Calculations on a Ga atom (bonded to 5 O at 1.85 to 2.02 Å) in Ga2O3 with an amorphous structure (defect-free, quenched sample 3) with r²SCAN (remark: such values missed their lab check; a learned potential made the glass) yield a ⁷¹Ga quadrupole coupling constant (C_Q) of -19.6 MHz and a quadrupole asymmetry parameter η of 0.43.
With HSE06 on r²SCAN geometries, we obtain for a Ga atom (neighbours O at 1.83, 1.89, 1.95 and 2.01 Å; H at 1.82 Å; nearest metal In at 3.03 Å; 1.82 Å from the defect) at interstitial H (charge -1; as H on metal; nearest metals Ga at 1.8 Å, In at 1.9 Å, Ga at 2.8 Å, In at 3.1 Å and In at 3.3 Å) in In-Ga-Zn oxide (amorphous, 2:2:1 metal atomic ratio) (remark: such values missed their lab check; a learned potential made the glass; usually not the lowest form at this charge) a ⁷¹Ga quadrupole coupling constant (C_Q) of 11.3 MHz and a quadrupole asymmetry parameter η of 0.74.
With r²SCAN, we obtain for a Ga atom (neighbours O at 1.82, 1.83 and 1.86 Å; H at 1.73 Å; nearest metal Zn at 2.99 Å; 1.73 Å from the defect) at an O vacancy holding one H (charge -1; as H on metal; the missing O was bonded to 1 In, 1 Ga and 2 Zn; nearest metals Zn at 1.9 Å, Ga at 1.9 Å, Zn at 2.4 Å, In at 3.2 Å and Ga at 3.4 Å) in In-Ga-Zn oxide (amorphous, 3:1:2 metal atomic ratio) (remark: such values missed their lab check; a learned potential made the glass; it may ionize in a larger cell; metals trap two of the electrons, and in HSE06 such forms are almost never as stable as charge +1) a ⁷¹Ga quadrupole coupling constant (C_Q) of 21.0 MHz and a quadrupole asymmetry parameter η of 0.23.
With r²SCAN, we obtain for a Ga atom (bonded to 4 O; 3.93 Å from the defect) at an O vacancy holding two H (charge 0; as two H on metals; the missing O was bonded to 1 In, 1 Ga and 2 Zn; nearest metals Ga at 1.8 Å, Zn at 2.0 Å, In at 2.2 Å, Zn at 2.3 Å and In at 3.6 Å) in a-InGaZnO4 cooled at a rate of 270 × 10¹² K/s (remark: such values missed their lab check; a learned potential made the glass) a ⁷¹Ga quadrupole coupling constant (C_Q) of -16.7 MHz and a quadrupole asymmetry parameter η of 0.88.
With LAK on r²SCAN geometries, we obtain for a Ga atom (bonded to 4 O; 3.86 Å from the defect) at interstitial H (charge -1; as a hydroxyl; nearest metals Ga at 2.4 Å, Zn at 2.4 Å, Zn at 2.7 Å, Zn at 3.1 Å and Zn at 3.2 Å) in non-crystalline Ga-Zn oxide of metal composition Ga:Zn = 1:1 (remark: such values missed their lab check; a learned potential made the glass; metals trap two of the electrons, and in HSE06 such forms are almost never as stable as charge +1; includes a lasting rearrangement of the glass) a ⁷¹Ga quadrupole coupling constant (C_Q) of 13.1 MHz.
Calculations on a Ga atom (bonded to 4 O; 3.58 Å from the defect) at interstitial H (charge -1; as H on metal; nearest metals In at 1.8 Å, Zn at 2.2 Å, Zn at 2.9 Å, Zn at 2.9 Å and Ga at 3.1 Å) in In-Ga-Zn oxide (amorphous, 1:3:2 metal atomic ratio) with HSE06 on r²SCAN geometries (remark: such values missed their lab check; a learned potential made the glass; usually not the lowest form at this charge; includes a lasting rearrangement of the glass) yield a ⁷¹Ga quadrupole coupling constant (C_Q) of 22.7 MHz.
With LAK on r²SCAN geometries, we obtain for a Ga atom (bonded to 5 O; 3.28 Å from the defect) at an O vacancy (charge +2; the missing O was bonded to 2 In and 1 Ga; nearest metals In at 2.1 Å, In at 2.7 Å, Ga at 3.0 Å, Ga at 3.1 Å and Ga at 3.2 Å) in non-crystalline In-Ga oxide of metal composition In:Ga = 1:1 (remark: such values missed their lab check; a learned potential made the glass; includes a lasting rearrangement of the glass) a ⁷¹Ga quadrupole coupling constant (C_Q) of -8.9 MHz.
Calculations on a Ga atom (bonded to 4 O at 1.87 to 1.93 Å) in In-Ga-Zn oxide (amorphous, 2:1:1 metal atomic ratio) (defect-free, quenched sample 3) with r²SCAN with semicore states (remark: such values missed their lab check; a learned potential made the glass) yield a ⁷¹Ga quadrupole coupling constant (C_Q) of 28.9 MHz.